- Mg4ZnSe5 (R3m): r²SCAN+rVV10 magnetic moment 0.00 μB/atom